Calculated properties

Formula, Symmetry, System, Method, Remark, Result
NaAcS2, R-3m, -, DFT-HSE06, -, calculated band-gap energy 3.66 eV
AgAlCl5, I-4, -, r2SCAN+rVV10, -, minimum ħω_p over polarizations 0.17 eV; fraction of incident solar radiation absorbed by a flat surface 73 %; negative of the ratio of the real to the imaginary part of the permittivity at 633 nm 0.00; 633 nm reflectivity 30 %; reflectivity difference ΔR between polarisations at λ = 633 nm 61 points
PdIn, Pm-3m, -, r2SCAN+rVV10, -, atomic volume 17.2 Å3/atom
MgLi2H4, "Cmmm, No. 65", "temperature: 600, bands: hse06, doping: 21", "Boltzmann transport at a constant relaxation time (r2SCAN's bands fitted to HSE06's, with spin-orbit coupling)", -, "Seebeck coefficient at 600 K and an electron concentration of 10²¹ cm⁻³ in the constant relaxation time approximation -80 uV/K; conductivity effective mass m*c at 600 K for an electron concentration of 10²¹ cm⁻³ 0.72 mₑ; electron complexity factor at 600 K and n = 10²¹ cm⁻³ 2.7; (S²σ)_max for electron doping (CRTA, τ = 10 fs, T = 600 K) 23.7 μW/(cm K²); best-axis power factor S²σ at optimal electron doping at 600 K for a relaxation time of 10 fs 27.6 μW/(cm K²); n-type power factor anisotropy at 600 K (best-axis peak over worst-axis value at the same doping) 1.5"
TlPdYb, "P-62m, No. 189", -, linear response in PBEsol, -, electron-phonon coupling parameter λel-ph 0.26
RbIF2, "Pnnm, No. 58", -, r2SCAN+rVV10, -, net magnetization 0.00 μB/atom
NaZnF3, R3c, -, DFT-r2SCAN, -, "highest piezoelectric coupling k² for thickness-longitudinal vibration 2.7 %; maximum longitudinal piezoelectric coefficient d33 10.3 pC/N; maximum longitudinal piezoelectric stress coefficient 0.48 C/m2; maximum e31,f 0.56 C/m2; maximum longitudinal piezoelectric voltage coefficient 114.8 mV m/N; highest thin-film figure of merit for energy harvesting (e31,f²/ε) 3.8 GPa"
Be2NaAs2, "I4/mmm, No. 139", -, r2SCAN+rVV10, -, calculated band-gap energy 0.00 eV
BaAlBO3F2, "P-62c, No. 190", -, DFT-r2SCAN, -, ρ 4.47 g/cm³; energy relative to competing phases -22 meV per atom; cohesive energy 6.21 eV/atom
Hf2BeSi, Pmn21, -, DFT-r2SCAN, -, maximum zone-center phonon frequency without the nonanalytic correction 609 1/cm; min. optical phonon freq. 106 1/cm; root-mean-square vibrational frequency 326 1/cm
LaOI, "P4/nmm, No. 129", -, DFT-r2SCAN, without LO-TO splitting, top zone-centre optical mode 464 1/cm
ZrSiSb, "P4/nmm, No. 129", -, r2SCAN+rVV10, -, "width of the hyperbolic energy window 0.00 eV; CIE 1976 a,b chroma 4; lightness L* 75; a* value -3; colour coordinate b* -3; minimum ħω_p over polarizations 2.56 eV"
BiPbO2I, "I4mm, No. 107", -, HSE06 with spin-orbit coupling, -, valence-band-edge valley splitting calculated with HSE06 24 meV; offset of the smallest direct gap above the band gap from the HSE06 hybrid functional with spin-orbit interaction 0.11 eV
AsPS3, "C2, No. 5", -, DFT-r2SCAN, -, ion-clamped dielectric constant 6.11
Sr2CO3F2, "Cm, No. 8", -, DFT-r2SCAN, -, net magnetization 0.00 μB/atom
Pb2OF2, "Ibam, No. 72", -, r2SCAN+rVV10, -, net magnetization 0.00 μB/atom
Ni11P4, "P1, No. 1", -, DFT-r2SCAN, -, enthalpy of formation -0.42 eV/atom
ordered K0.5Li0.5Br, "Fd-3m, No. 227", -, "G0W0@r2SCAN, before the exciton", -, calculated G0W0 band gap without excitonic effects 7.30 eV
Sr2As, "I4/mmm, No. 139", -, r2SCAN+rVV10, -, enthalpy of formation -1.06 eV/atom
BaMgZnSn2, P4/nmm, "wavelength: 633, thickness: 10", "r2SCAN+rVV10, from the optical spectrum", -, free-carrier plasma frequency ωp 4.18 eV
Na5SbF4, P-3m1, -, r2SCAN+rVV10, -, minimum ħω_p over polarizations 0.00 eV; fraction of incident solar radiation absorbed by a flat surface 50 %; negative of the ratio of the real to the imaginary part of the permittivity at 633 nm 0.00; 633 nm reflectivity 18 %
Zn4Pr2BaS8, "P2/m, No. 10", -, DFT-r2SCAN, -, bulk modulus 52 GPa
BaCo2P2, I4/mmm, -, r2SCAN+rVV10, -, ρ 5.98 g/cm³; energy relative to competing phases -96 meV per atom; cohesive energy 4.73 eV/atom; D(EF) 0.48 per eV per atom
CsHS, I4/m, -, r2SCAN+rVV10, -, net magnetization 0.00 μB/atom